According to r2SCAN+rVV10, the reaction HfI4 → HfI3* + I* on clean Pt(111) (1.07 nm² of surface per supercell) (remark: its electronic state is in doubt) has a Hf–I separation at the saddle point for the bond that breaks of 4.06 Å, a lower bound on ν_imag of the transition state of 29 1/cm and a zero-point energy correction to the transition-state energy relative to the separated reactants of 0.01 eV.